When the band of the S-H stretch of SH bonded to Hf (one mode per cell) at the reacting site after the step O-HfI3* + H2S → O-HfI2(SH)* + HI (earlier: HfI4 binds at O-H and loses I as HI) on α-cristobalite SiO2(101) with 4.9 single silanols per nm² (1.6 nm² cell) is calculated with rev-vdW-DF2 (remark: the product may have lower forms), the mean length of the stretching bonds is 1.358 Å.